TaN(100)/1L ZrNCl contact
functional: r²SCAN+rVV10
ideal work of separation (unrelaxed): 1.284 J m-2
interfacial spacing: 2.639 angstrom
contact work function: 3.044 eV
vacuum level (VL) shift due to the added sheet: 1.450 eV

SnO$_{2}$(100) on a Sc$_{2}$O$_{3}$(100) substrate
functional: r²SCAN+rVV10
work of separation per unit area: 1.28 J m-2
shortest interatomic distance across the interface: 1.97 angstrom
interface dipole (ID): 0.52 eV

In(101) on a BaAg$_{5}$(0001) substrate
functional: r²SCAN+rVV10
work of separation per unit area: 1.59 J m-2
shortest interatomic distance across the interface: 2.91 angstrom
interfacial contact potential: -0.23 eV

In_(Ge,Si) at the PtSi(110)/Si$_{0.5}$Ge$_{0.5}$(111) interface, 0.63 x 10^14 cm^-2
functional: r²SCAN
remark: an idealized interface; this method failed its lab check
energy of segregation to the interface from within Si$_{0.5}$Ge$_{0.5}$: -1.23 eV
energy of segregation to the interface from within PtSi: -0.37 eV

Cmc21 MoP2(010) on Pnma CaSc2O4(101)
functional: r²SCAN+rVV10
remark: this method failed a lab check: work of separation
work of separation per unit area: 0.66 J m-2

Cu(100) deposited on Ge(100)
functional: r²SCAN+rVV10 with HSE06 band edges
remark: this method failed a lab check: a barrier's change between two metals on one substrate
Schottky barrier Φ$_{n}$: 0.63 eV
Schottky barrier Φ$_{p}$: 0.04 eV
lab value: Cu on Ge: Schottky barrier for electrons = 0.52 eV (300 K, n-type)

Mg$_{0.25}$Zn$_{0.75}$O/ZnO heterostructure on a (10$\bar{1}$0) ZnO substrate
functional: HSE06+SOC
conduction band lineup (ZnO measured from Mg$_{0.25}$Zn$_{0.75}$O): -0.316 eV
computed E$_{g}$(Mg$_{0.25}$Zn$_{0.75}$O): 3.019 eV
computed E$_{g}$(ZnO): 2.471 eV

AlBe on amorphous HfO2
functional: r²SCAN
remark: a learned potential made the glass
work function Φ of the detached electrode: 4.114 eV
work of separation W$_{sep}$ without relaxation: 2.787 J m-2

Pm-3m NiAl(110) on I-42d AgGaTe2(110)
functional: r²SCAN+rVV10 with HSE06 band edges
remark: this method failed a lab check: a barrier's change between two metals on one substrate
Schottky barrier Φ$_{n}$: 0.23 eV
Schottky barrier Φ$_{p}$: 0.83 eV

ZnTe(110)/In interface
functional: r²SCAN with HSE06 band edges
remark: this method failed a lab check: a barrier's change between two contacts on one III–V crystal; this method failed a lab check: a barrier's change between two nitrides or other such compounds on Si or Ge
Schottky barrier Φ$_{n}$: 0.98 eV
Schottky barrier Φ$_{p}$: 0.98 eV
lab value: In on ZnTe: Schottky barrier for holes = 1 eV (film, 1e+18 carriers per cm³, p-type, N-doped, diode ideality factor near 2, capacitance-voltage)

(0001)-oriented Ti$_{5}$Si$_{3}$ contact on (111)-oriented silicon, with bismuth substituted for silicon at the interface, 0.65 x 10^14 cm^-2
functional: r²SCAN
remark: a nearly equal site gives another shift; the contact is strongly strained; the reference site may not be converged; an idealized interface; this method failed its lab check
E(impurity at interface) − E(impurity in bulk Si): -1.12 eV
energy of segregation to the interface from within Ti$_{5}$Si$_{3}$: -1.08 eV

crystalline TaTiN$_{2}$/a-HfSiO$_{4}$ interface, interfacial oxygen 7 nm⁻²
functional: r²SCAN
remark: a learned potential made the glass; this method failed its lab check
effective work function: 5.237 eV

TiAlN$_{2}$(001) [rock salt (100)] on a PdGe(011) substrate
functional: r²SCAN+rVV10
work of separation per unit area: 2.00 J m-2
shortest interatomic distance across the interface: 2.50 angstrom
interfacial contact potential: -3.08 eV

Zn0.9375Cd0.0625Te/InAs on InAs(110)
functional: HSE06+SOC
remark: this method failed a lab check: barrier for electrons
conduction band lineup (InAs measured from Zn$_{0.9375}$Cd$_{0.0625}$Te): -1.519 eV

In$_{4}$Se$_{3}$(010) on an InP(110) substrate
functional: r²SCAN+rVV10
work of separation per unit area: 0.55 J m-2
shortest interatomic distance across the interface: 2.63 angstrom
interface dipole (ID): -0.32 eV

monoclinic ZrO$_{2}$(110) on a graphene substrate
functional: r²SCAN+rVV10
remark: an idealized interface; this method failed its lab check
inverse areal capacitance of the interface with ions held fixed: 9.4 m²/F
clamped-ion equivalent oxide thickness change ΔEOT: 3.3 angstrom

YRh$_{2}$(100) on a perovskite CaSnO$_{3}$(100) substrate
functional: r²SCAN+rVV10
remark: this method failed a lab check: work of separation
work of separation per unit area: 2.82 J m-2

BaMoO$_{4}$(001) on a KI(100) substrate
functional: r²SCAN+rVV10
work of separation per unit area: 0.30 J m-2
shortest interatomic distance across the interface: 2.74 angstrom
interface dipole (ID): 0.33 eV

Co$_{2}$Si(100) deposited on AlP(110)
functional: r²SCAN+rVV10 with HSE06 band edges
remark: this method failed a lab check: a barrier's change between two metals on one substrate
Schottky barrier Φ$_{n}$: 0.90 eV
Schottky barrier Φ$_{p}$: 1.36 eV

Pnma Ni2Si(100) on Fm-3m ScN(100)
functional: r²SCAN+rVV10
shortest interatomic distance across the interface: 1.89 angstrom
interface dipole (ID): 1.16 eV

Ta$_{3}$Ag/a-HfO$_{2}$ interface
functional: r²SCAN
remark: a learned potential made the glass
work function Φ of the detached electrode: 3.914 eV
work of separation W$_{sep}$ without relaxation: 1.834 J m-2

HgCdTe$_{2}$(112) [zincblende (110)] on an AgAlSe$_{2}$(101) substrate
functional: r²SCAN+rVV10
work of separation per unit area: 0.48 J m-2
shortest interatomic distance across the interface: 2.78 angstrom
interface dipole (ID): -0.25 eV

O as an interstitial at the interface of NiSi2(111) on Si(111), type A, 1.95×10¹⁴ per cm²
functional: r²SCAN
remark: an idealized interface; this method failed its lab check
electron Schottky barrier height: 0.60 eV
Schottky barrier height to p-type material, φ$_{Bp}$: 0.18 eV

Cu$_{3}$Au(111) on a Pt$_{2}$Si(101) (ThH2 structure) substrate
functional: r²SCAN+rVV10
interface separation energy: 2.59 J m-2
work of adhesion W$_{ad}$ (at most 2γ_metal): 2.59 J m-2
Young's contact angle: 54 degrees
interfacial separation: 2.04 angstrom

In0.3125Al0.5Ga0.1875As/AlAs on GaAs(001)
functional: HSE06+SOC
conduction band lineup (AlAs measured from In$_{0.3125}$Al$_{0.5}$Ga$_{0.1875}$As): -0.092 eV
valence band lineup (In$_{0.3125}$Al$_{0.5}$Ga$_{0.1875}$As measured from AlAs): 0.404 eV
computed E$_{g}$(In$_{0.3125}$Al$_{0.5}$Ga$_{0.1875}$As): 1.659 eV
computed E$_{g}$(AlAs): 1.971 eV

Ag(110) on a Cu$_{2}$CdSiS$_{4}$(010) substrate
functional: r²SCAN+rVV10
remark: this method failed a lab check: work of separation
work of separation per unit area: 0.82 J m-2

vertical ZrS$_{3}$/In2Se3-oct heterostructure of monolayers
functional: r²SCAN+rVV10 with HSE06 band edges
conduction band lineup (ZrS$_{3}$ measured from In$_{2}$Se$_{3}$-oct): 0.751 eV

Ti$_{2}$AlN(0001) on a BaCO$_{3}$(100) substrate
functional: r²SCAN+rVV10
shortest interatomic distance across the interface: 1.97 angstrom
interface dipole (ID): 2.28 eV

a-Zr$_{0.7}$Ti$_{0.3}$O$_{1.22}$N$_{0.52}$/1L WSe$_{2}$ gate stack
functional: dielectric-dependent PBE0
remark: a learned potential made the glass; this method failed its lab check
computed E$_{g}$ of the dielectric: 3.715 eV

Co$_{3}$W/a-SiO$_{2}$ interface
functional: r²SCAN
remark: a learned potential made the glass
effective work function: 4.174 eV
work function Φ of the detached electrode: 4.393 eV
work of separation W$_{sep}$ without relaxation: 1.024 J m-2

Ti$_{5}$Si$_{3}$(10$\bar{1}$0) on a Ni$_{3}$P(110) substrate
functional: r²SCAN+rVV10
work of separation per unit area: 4.17 J m-2
shortest interatomic distance across the interface: 2.32 angstrom
interfacial contact potential: -0.94 eV

Sb$_{3}$Be/a-SiO$_{2}$ interface
functional: r²SCAN with HSE06 band edges
remark: a learned potential made the glass; doubtful
Schottky barrier Φ$_{p}$: 5.248 eV